formula	symmetry	system	method	remark	result
HfSn3O8	C2/m	-	DFT (PBEsol)	-	hole mass (harmonic mean over directions) 1.562 m_e
orthorhombic Pb2ZrTiO6	Pmm2	Pmm2 starting configuration	DFT (r2SCAN)	doubtful	hole mass (harmonic mean over directions) 0.560 m_e
orthorhombic HfGe3O8	Immm	-	DFT (r2SCAN)	-	hole mass (harmonic mean over directions) 1.588 m_e
hexagonal ordered W0.5Mo0.5S2	P-6m2	(0001)-plane biaxial strain: -3%	GFN1-xTB (tight binding)	doubtful: it relaxed to a cell whose proportions differ from the given one's by over 8%	hole mass (harmonic mean over directions) 0.968 m_e; energy relative to the unstrained cell 22.06 meV/atom; mean in-plane stress, positive in tension -7.168 GPa